When a Nd-on-Sc antisite defect (Nd_Sc) in monoclinic Na3NdSc2Te6 [C2/m] (in the growth limit that most favours this defect) is calculated with r2SCAN+rVV10 with HSE06 band edges, the formation energy with Fermi level in mid gap is 0.15 eV.
We ran r2SCAN+rVV10 with HSE06 band edges on a H interstitial (H_i) in orthorhombic Ga5As3Se3 [Pmm2] (in the growth limit that most favours this defect) and found that its formation energy with Fermi level in mid gap is 0.96 eV.